Simulation summary

An O atom (neighbours Ga at 1.81 Å (which has 4 O), Ga at 1.84 Å (5 O), Zn at 2.06 Å (4 O)) in a-GaZnO (Ga:Zn = 2:1) (defect-free, melt-quenched sample 8, broadened by 1 eV, energy scale aligned to the experimental peak of ZnO) was studied in LAK with a full core hole on r2SCAN geometries (remark: such values missed their lab check; a learned potential made the glass), where its onset of the O K-edge absorption (where the cross-section reaches 0.25 Mb) equals 532.61 eV, its centroid of the O K-edge absorption (over 528 to 548 eV) equals 538.70 eV, its peak energy of the O K-edge absorption (1st of 2 peaks) equals 535.2 eV and its peak energy of the O K-edge absorption (2nd of 2 peaks) equals 536.7 eV.